First-principles data

Calculations on the (010) face of Hf2Se3 (Cc, monoclinic) with r2SCAN+rVV10 yield a work function of 4.34 eV.
With hybrid DFT (HSE06), we obtain for defect chalcopyrite ZnGa2S4 a calculated min. direct gap of 3.60 eV and a calculated fundamental gap including spin–orbit effects of 3.57 eV.
With hybrid DFT (HSE06), we obtain for TiSn2O6 (P-42_1m, tetragonal) a calculated bandgap of 3.72 eV.
With DFT (r2SCAN), we obtain for the (201) face of Ti5Ge2Si2 (Cmce, orthorhombic) a surface energy γ of 1.78 J m-2.
With r2SCAN+U+rVV10, we obtain for Ni7O8 (Fm-3m) an enthalpy of formation of -1.16 eV per atom.
With DFT (r2SCAN), we obtain for Ti5Ir (C2/m, monoclinic) a modulus of rigidity of 71 GPa and a modulus of elasticity in tension of 184 GPa.
With DFT (r2SCAN), we obtain for Na2SiOS2 (Cmc21) an enthalpy of formation of -1.68 eV per atom.
With DFT (r2SCAN), we obtain for the (221) face of WTc2Si (Fm-3m, cubic) a work function of 4.42 eV.